Calculated properties

CdZnGe2As4 (I-4)
functional: DFT (PBEsol)
G_Hill: 33.25 GPa
Hill-averaged Young's modulus: 85.01 GPa
single-crystal elastic constant C11: 94.94 GPa
single-crystal elastic constant C12: 48.48 GPa
single-crystal elastic constant C13: 49.52 GPa
single-crystal elastic constant C33: 90.89 GPa

RhPt2Al3 (P4/mmm), (110) surface, 8.2 Å film
functional: DFT (PBEsol)
WF: 5.0 eV

Mg₇YZn₅ (C2), cadmium on the zinc site (Cd_Zn) (12-fold site), 1-in-10 replacement
functional: DFT (r2SCAN)
lattice parameter a: 10.99 Å
b: 9.667 Å
lattice constant c: 5.404 Å
mean dopant–neighbour distance over the 12 closest atoms: 3.006 Å
volumetric strain based on volume per atom: 1.601 %

CCr₂N₃Ti₂ (R3̄m), (112̄0) facet, thickness t = 7.4 Å
functional: DFT (PBEsol)
remark: doubtful
⟨dNN⟩: 1.959 Å
slab thickness d between the centres of the outermost atoms: 6.018 Å
shortest nearest-neighbor distance: 1.867 Å